DFT results

r2SCAN+rVV10 gives LiGa3SnP4 (R3m, rhombohedral) a mean atomic volume of 21 A^3/atom.